Q: What does r²SCAN give for Co₂NiRu₂Si₁₀ (R3m) (+1% equibiaxial strain in (0001))?
A: The N(E) within ~0.4 eV of EF is 0.328 states/eV per atom, the strain energy per atom is 2.679 meV/atom and the average in-plane stress (tensile positive) is 3.164 GPa.

Task: estimate the PBE result for Hf₃Si₅Ti₂Zr₂ (C2) (6 GPa).
Answer: N(E) within ~0.4 eV of EF 0.687 states/eV per atom

Q: What does LAK give for Y2C3 (I-43d) (+0.75% biaxial strain in the (001) plane)?
A: The N(E) within ~0.4 eV of EF is 0.317 states/eV per atom.

Task: estimate the PBEsol result for Ni₄P₃S₅ (R3).
Answer: N(E) within ~0.4 eV of EF 0.542 states/eV per atom

Task: estimate the PBE result for CsCl-type HgMn (Pm-3m).
Answer: N(E) within ~0.4 eV of EF 0.587 states/eV per atom and largest atomic spin magnetic moment 3.564 μ_B
As measured, it has an ordered moment of 3.7 μB (powder, for Mn, neutron diffraction).

Task: estimate the r²SCAN result for Au₃Cu₃SbSn₅ (P3m1).
Answer: N(E) within ~0.4 eV of EF 0.347 states/eV per atom

Task: estimate the RPBE result for FeMnNi (Fmm2).
Answer: N(E) within ~0.4 eV of EF 1.301 states/eV per atom and largest atomic spin magnetic moment 2.175 μ_B

Task: estimate the revPBE result for Cu₂TaZr (P4mm) (4 GPa).
Answer: N(E) within ~0.4 eV of EF 0.899 states/eV per atom

Task: estimate the PBEsol result for BCo₄Lu (P6/mmm).
Answer: N(E) within ~0.4 eV of EF 1.141 states/eV per atom, spin polarisation near the Fermi level -51.41 % and largest atomic spin magnetic moment 1.545 μ_B

Q: What does PBEsol give for Cu₈NiPt₃ (Pmmm) ([100] axis strained uniaxially by +1.5%)?
A: The N(E) within ~0.4 eV of EF is 0.606 states/eV per atom, the strain energy per atom is 0.882 meV/atom and the uniaxial stress (tension positive) is 1.621 GPa.

Q: What does LDA give for CrO₈Ta₃ (Immm)?
A: The N(E) within ~0.4 eV of EF is 0.344 states/eV per atom, the spin polarisation near the Fermi level is -29.92 % and the largest atomic spin magnetic moment is 2.582 μ_B.

Task: estimate the LAK result for BiGa₃GeTe₇ (P3m1).
Answer: N(E) within ~0.4 eV of EF 0.268 states/eV per atom